Computed values

Q: What does RPBE//rev-vdW-DF2 give for Al(CH3)Br* dissociation into AlBr* and CH3* on Mo(110) (remark: this method puts whole depositions too far uphill; a bond is so stretched that an adsorbate may be little more than its pieces)?
A: The reaction energy (each species adsorbed separately) is 0.08 eV.

Q: What does r2SCAN + SOC + Boltzmann transport give for Sc2RuIn in P4/mmm (remark: the same calculation in r2SCAN missed its lab check)?
A: The phonon-limited resistivity at 295 K (along a) is 18.9 μΩ cm, the phonon-limited resistivity at 295 K (along c) is 8.97 μΩ cm and the phonon-limited resistivity at 295 K (averaged over directions) is 13.8 μΩ cm.

Q: What does HSE06 give for an O vacancy with added 2 H near the interface of amorphous HfO2 on amorphous InGa3Zn2O8 (1.0 Å into the amorphous HfO2 from interface 1) (remark: one site in one model; includes a wider rearrangement of the stack; a lower structure may be missing; the passivant doesn't stay bonded at the defect; not checked against measurements)?
A: The binding energy (positive if bound) relative to 2 separate atoms of interstitial H 3.8 Å into the amorphous HfO2 (Fermi level at the VBM of amorphous InGa3Zn2O8) is -1.18 eV, the binding energy (positive if bound) relative to 2 separate atoms of interstitial H 3.8 Å into the amorphous HfO2 (Fermi level at mid-gap of amorphous InGa3Zn2O8) is -1.18 eV and the binding energy (positive if bound) relative to 2 separate atoms of interstitial H 3.8 Å into the amorphous HfO2 (Fermi level at the CBM of amorphous InGa3Zn2O8) is -1.18 eV.

Q: What does HSE06 give for fluorine substituting for oxygen in amorphous InGaZnO4 (at an O site originally bonded to Ga at 1.93 Å, Zn at 1.95 Å, Ga at 1.97 Å) (remark: a learned potential made the glass; not checked against measurements; one site in one model)?
A: The reaction energy of filling the O vacancy (negative if favourable) (from ½F2, charge 0 when empty and +1 when filled, Fermi level at the conduction band minimum) is -5.10 eV and the reaction energy of filling the O vacancy (negative if favourable) (from ½F2, charge +2 when empty and +1 when filled, Fermi level at the conduction band minimum) is -3.96 eV.

Task: estimate the harmonic transition-state theory on RPBE//rev-vdW-DF2 result for the reaction of adsorbed Pt(CH3)2(CO)2 with adsorbed H to give adsorbed Pt(CH3)(CO)2 and CH4 on silicon-terminated PtSi(011) (lattice constants b < a < c).
Answer: log10 of the forward rate constant in s⁻¹ (200 °C, per site at unit coverages) 0.3, log10 of the forward rate constant in s⁻¹ (300 °C, per site at unit coverages) 2.6, log10 of the forward rate constant in s⁻¹ (400 °C, per site at unit coverages) 4.2 and log10 of the backward rate constant in s⁻¹ (300 °C, per site at unit coverages) -5.2

Task: estimate the r2SCAN on r2SCAN+rVV10 geometries result for the reaction P-O + HF → P-F + H-O of one molecule with one P-O bond in borophosphosilicate glass with three B and two P to 14 Si (modelled as Si28B6P4O75) (at one 1.56 Å bond picked for a low transition state, with the attacked P bonded to 4 O, and the leaving O to 1 P and 1 Si at an angle of 147° to the bond) (remark: the same calculation in r2SCAN+rVV10 missed its lab check on reaction energies; the glass is a bond-switching model).
Answer: reaction energy (from the free gas and the empty glass, negative if favourable) -0.42 eV

Task: estimate the DD-r2SCAN + one-dimensional multiphonon theory with HSE06 coupling result for a Se-on-O substitution (Se(O)) in monoclinic hafnia in P21/c, monoclinic (4-fold Hf-coordinated O site, mean distance 2.20 Å, total magnetic moment 0 μB for q = +4 and 1 μB for q = +3, metastable configuration for q = +3) (remark: it has rearranged away from the named sites; one charge is never the lowest (negative U); an unsure charge correction; the host also self-traps holes; the repulsion is overstated; depends on where the coupling is taken; such values missed their lab check badly, and real capture can be far faster).
Answer: direct multiphonon capture cross-section at 300 K (hole capture at charge +3) 2.1e-23 cm²

Q: What does RPBE give for Co_2 on O-terminated TiN(111), O filling every site of the next N layer (unreacted on the surface) (remark: the same calculation in r2SCAN+rVV10 missed its lab check; its magnetic state differs between methods; an idealized termination)?
A: The energy of the heaped or upright form less the flat-lying form is 0.04 eV.

Q: What does r2SCAN give for an O atom (bonded to 4 In at 2.10 to 2.27 Å) in amorphous In-Ga-Zn-O (In:Ga:Zn = 3:1:2) (quenched sample no. 7, free of defects) (remark: such values missed their lab check; a learned potential made the glass)?
A: The quadrupole coupling C_Q of ¹⁷O is 2.23 MHz and the field-gradient asymmetry η is 0.77.

Q: What does r2SCAN+rVV10 give for a C atom (in C4H12NSi; bonded to 3 H and Si; one of 2 alike) of the adsorbed product of the step N-H* + SiMe2(NMe2)2 → N-SiMe2(NMe2)* + HNMe2 on β-Si3N4 (0001) with surface densities of 6.0 nm⁻² for NH2 and 6.0 nm⁻² for NH (at a coverage of 0.67/nm²) (remark: the product may have lower forms)?
A: The bond length C-H is 1.09 Å, the bond length C-Si is 1.87 Å and the height above the adsorbate-free surface's top heavy atom is 2.1 Å.

Q: What does r2SCAN with semicore states give for an In atom (bonded to 6 O at 2.07 to 2.37 Å) in amorphous In-Zn mixed oxide with a molar In-to-Zn ratio of 5:1 (quenched sample no. 2, free of defects) (remark: such values missed their lab check, which had only other elements; a learned potential made the glass)?
A: The quadrupole coupling C_Q of ¹¹⁵In is -171 MHz.

Task: estimate the HSE06 on r2SCAN geometries result for interstitial C at the Frank partial of interstitial type in silicon in Fd-3m, cubic (Burgers vector 1/3⟨111⟩, line along ⟨110⟩, fault plane (111), core structure: 5/7 ring, with every atom fourfold, one defect per 15.4 Å of line) (remark: not checked against measurements).
Answer: most stable charge state (at the core, Fermi level at mid-gap) 0.00 e, most stable charge state (in the bulk, Fermi level at mid-gap) 0.00 e, transition level above the bulk valence band (+1/0, in the bulk) 0.32 eV and transition level above the bulk valence band (0/-1, in the bulk) 1.02 eV

Task: estimate the HSE06 on r2SCAN geometries result for the Ga vacancy at the Ga core of the 90° Shockley partial in gallium arsenide in F-43m, cubic (Burgers vector 1/6⟨112⟩, line along ⟨110⟩, glide plane (111), core structure: glide set, with the double-period reconstruction, one defect per 16.0 Å of line) (remark: not checked against measurements).
Answer: most stable charge state (at the core, Fermi level at mid-gap) 1 e, most stable charge state (in the bulk, Fermi level at mid-gap) -2 e, transition level above the bulk valence band (+3/+1, in the bulk) 0.19 eV, transition level above the bulk valence band (+1/-2, in the bulk) 0.51 eV and transition level above the bulk valence band (-2/-3, in the bulk) 0.71 eV

Q: What does PBEsol + a wind-force scattering model give for the jump of one host Ti atom into a neighboring Ti vacancy in Al2Ti in Cmmm, orthorhombic (migration vector (0, 0, 1) in lattice coordinates, length 3.99 Å, a < b setting) (remark: the same calculation in r2SCAN missed its lab check; its sign is often wrong in transition metals)?
A: The electron-wind coefficient K, the wind's effective charge times the resistivity (negative if pushed along the electron flow) (current along the jump) is -57 μΩ cm.

Q: What does r2SCAN+rVV10 give for In-substituted wurtzite GaN (33.3% cation-site substitution) (film orientation (0001), -1% biaxial strain, Ga32In16N48 simulation cell, one quasi-random structure) (remark: not checked against measurements)?
A: The static permittivity perpendicular to c (at fixed strain) is 10.41 and the static permittivity along c (at fixed strain) is 11.68.

Q: What does scalar-relativistic r2SCAN give for a pair of neutral P and Sr atoms in vacuum (most stable electronic state found within the spin-unrestricted approach)?
A: The net number of unpaired spins (0.2 Å apart) is 1, the net number of unpaired spins (0.25 Å apart) is 1, the net number of unpaired spins (0.3 Å apart) is 1, the net number of unpaired spins (0.35 Å apart) is 1, the net number of unpaired spins (0.4 Å apart) is 1 and the net number of unpaired spins (0.45 Å apart) is 1.

Task: estimate the ωB97M(2)//PBE0-D3(BJ) result for the gas-phase reaction SiCl2I2 → SiCl2 + I2 (remark: not checked against measurements).
Answer: reaction enthalpy at 298 K 283.0 kJ/mol

Q: What does RPBE give for interstitial N at the Σ5 (310)[001] symmetric tilt grain boundary in θ-CuAl2 (A = 0.91 nm² per solute) (remark: not checked against measurements)?
A: The Rice-Wang change in the work of separation per solute atom (negative if embrittling) (solute left where the cleavage finds it) is -0.22 eV.

Q: What does r2SCAN+rVV10 give for the reaction Si-H + HBr → Si-Br + H2 of one molecule with one Si-H bond in amorphous SiCN:H dielectric whose H atomic fraction is 39% (represented by Si36N22C28H54) (at one 1.47 Å bond picked as typical, with the attacked Si bonded to 1 H and 3 N, and the leaving H to 1 Si, in the product) (remark: the glass is a bond-switching model)?
A: The distance from the attacked Si to the molecule's Br is 2.24 Å.

Q: What does r2SCAN give for wurtzite Al0.75Sc0.25N with Ca on 2.08% of the cation sites and O on 2.08% of the anion sites (stress-free, one quasi-random Al35Sc12CaN47O cell, single domain) (remark: not checked against measurements)?
A: The elastic constant C11 is 319 GPa, the elastic constant C12 is 144 GPa, the elastic constant C13 is 126 GPa, the elastic constant C33 is 242 GPa and the elastic constant C44 is 102 GPa.

Task: estimate the r2SCAN+rVV10 result for the etch step (*CH2)SiF2(CH3) + HF(g) + NH3(g) → *CH3 + NH3(g) + SiF3(CH3)(g) (HF breaking the last Si-C back bond, with NH3 as the proton's relay) on α-cristobalite SiO2(101) at a single-silanol coverage of 4.9 groups/nm² (1.63 nm² surface cell) (remark: a lower adsorbed state, with the proton already passed, may exist; the saddle covers only a later part of the step).
Answer: zero-point correction to the activation barrier (from the adsorbed state) -0.03 eV

Task: estimate the r2SCAN+rVV10 result for Y-substituted wurtzite Al0.75Sc0.25N (8.33% cation-site substitution) (film orientation (0001), -2% biaxial strain, Al32Sc12Y4N48 simulation cell, one quasi-random structure).
Answer: mean Born effective charge of N (perpendicular to c) -2.78 e and mean Born effective charge of N (along c) -2.89 e

Task: estimate the r2SCAN result for P21/c HfO2 with 12.5% of the cations replaced by Ce (Hf28Ce4O64 SQS supercell, one configuration, matched to the polar phase's (111) plane at 0% biaxial strain, own lowest-energy orientation) (remark: not checked against measurements; the monoclinic phase is strongly distorted).
Answer: theoretical band gap (counting any defect levels) 2.39 eV

Task: estimate the rev-vdW-DF2 result for the band of the Si-O stretch of O bonded to three Al and Si (mixed with the skeletal bend at Al bonded to six O; symmetric Al-O stretch of O bonded to three Al and Si; one mode per cell) at the reacting site after the step SiMe3(NMe2) → SiMe3* + NMe2* on bare α-Al2O3(0001) (1.4 nm² cell) (remark: such values missed their lab check in r2SCAN+rVV10; the product may have lower forms; less sure, as it couples to atoms that were held).
Answer: harmonic wavenumber 685 cm-1

Task: estimate the r2SCAN+rVV10//rev-vdW-DF2 result for an adlayer of chd on Ru(10-15) (1.35 nm² cell, chd: 1,3-cyclohexadiene) (remark: not checked against measurements).
Answer: mean adsorption energy per adsorbate (negative if bound) (0.7 per nm²) -3.44 eV, mean adsorption energy per adsorbate (negative if bound) (1.5 per nm²) -3.21 eV and mean adsorption energy per adsorbate (negative if bound) (3.0 per nm²) -2.83 eV

Task: estimate the a collision-limit estimate on ωB97M-V//PBE0-D3(BJ) result for the gas-phase reaction In(thd)3 → In(thd)2 + thd (thd: 2,2,6,6-tetramethyl-3,5-heptanedionato) (remark: not checked against measurements).
Answer: log10 of an upper bound on the high-pressure rate constant in s⁻¹ (200 °C) -20.6, log10 of an upper bound on the high-pressure rate constant in s⁻¹ (300 °C) -12.9 and log10 of an upper bound on the high-pressure rate constant in s⁻¹ (400 °C) -7.5

Task: estimate the r2SCAN+rVV10 on rev-vdW-DF2 geometries result for an ordered monolayer of the phosphonic acid C12H27O3P (R-PO(OH)2 → RPO3H* + ½ H2, R = dodecyl) on bare Cu(100) surface (surface density 4.51 molecules per nm², 2 in each cell) (remark: not checked against measurements).
Answer: reaction energy per molecule (from the uncoated surface and the gas, negative if favourable) -3.02 eV and work function of the uncoated surface 4.65 eV

Q: What does PBEsol ΔSCF on r2SCAN+rVV10 geometries give for a surface F atom (bonded to 2 Ga; 0.2 Å below the surface's top heavy atom; one of 4 alike) of fluorinated β-Ga2O3(010), with 2.9 terminal F and 8.7 bridging F per nm² (remark: its lab check passed, but had no case like this; the surface is metastable, as it has a lower form)?
A: The core-level F 1s binding energy (from the vacuum level, calibrated to one measured line) is 692.16 eV.

Q: What does transition-state theory on r2SCAN+rVV10 give for the reaction Mo(MeCp)(CO)2(NO) → O* + C8H7MoNO2* (Mo(MeCp)(CO)2(NO) = dicarbonyl(methylcyclopentadienyl)(nitrosyl)molybdenum) on clean C54-TiSi2(001) surface (1.57 nm² slab cell, gas phase at 10 Pa) (remark: this method missed its lab check on sticking probabilities; other bonds change too; the adsorbed molecule has a nearly broken bond; the slab has a lower form)?
A: The log10 of the net rate per site in s⁻¹, ignoring competing reactions (150 °C) is 4.2, the log10 of the net rate per site in s⁻¹, ignoring competing reactions (250 °C) is 4.2, the log10 of the net rate per site in s⁻¹, ignoring competing reactions (350 °C) is 4.1 and the log10 of the net rate per site in s⁻¹, ignoring competing reactions (450 °C) is 4.1.

Q: What does B2GP-PLYP-D3(BJ)//ωB97X-D3(BJ) give for the gas-phase dissociative ionization e⁻ + GaMeF2 → GaF2 + CH3⁺ + 2 e⁻ (remark: not checked against measurements)?
A: The thermochemical threshold energy at 0 K is 13.05 eV.

Q: What does HSE06 give for HfIr3 in Pm-3m, cubic (after r2SCAN structural relaxation)?
A: The ballistic conductance per area (across the (001) plane) is 0.784 ×10¹⁵ S/m², the ballistic conductance per area (across the (110) plane) is 0.765 ×10¹⁵ S/m² and the ballistic conductance per area (across the (111) plane) is 0.787 ×10¹⁵ S/m².

Q: What does rev-vdW-DF2 on r2SCAN+rVV10 geometries give for single Ir atom on free-standing monolayer 1H-WSe2 with one Se of the top layer substituted by O (remark: the same calculation in r2SCAN+rVV10 missed its lab check; the saddle is unconfirmed)?
A: The energy relative to the free atom (at the transition state for passing through) is -1.19 eV and the energy relative to an adatom on the pristine sheet (at the transition state for passing through) is 1.63 eV.